monoclinic Co2CrNi2 [C2/m] by PET-OMat-S (machine-learned potential) → cell volume per atom 11 Å^3/atom
rhombohedral Ga3Hf2Ni [R-3m] by PET-OMat-S (machine-learned potential) → cell volume per atom 16 Å^3/atom
TaAl [P-6m2] by DFT-HSE06 → cell volume per atom 17 Å^3/atom
Ba2NF [R-3m], at 8 GPa by rev-vdW-DF2 → cell volume per atom 21 Å^3/atom
tetragonal Ag2LiS4Sb [I-4] by DFT-PBEsol → formation energy -0.4 eV/atom
cubic F8Hg3Sr [Pm-3m] by HSE06+BSE → lowest direct exciton binding energy 0.866 eV, refractive index at 589 nm including excitonic effects 1.821
trigonal AlN3ScY [P3m1], uniaxial strain ε = -0.8% along [1-100] by DFT-PBEsol (remark: without LO-TO splitting) → ω_max(Γ) 663 cm-1
Ca4Co [Pm-3m] by HISS → lowest optical phonon frequency at Γ (imaginary shown as negative) 78.24 cm-1